DFT results

formula, system, method, remark, result
m-HfO₂, "Pd atom occupying a Hf lattice site, net spin 1 μB at charge -1 and 0 μB at charge -2, in a metastable form at charge -2", HSE06, a lower electronic state was found; such values missed their lab check, emission bandwidth at 0 K for electron capture by a center of charge -1 0.53 eV
Rh(111) with 1.0×10¹⁴ F/cm² on its terrace, "etch step *RhF + *F → RhF2(g) (the Rh is an adatom, and takes F from the terrace), 0.99 nm² cell", r2SCAN+rVV10, r2SCAN+rVV10's magnetism here may be an artefact; the open-shell product is less sure, zero-point contribution to ΔE_rxn to the separated products -0.02 eV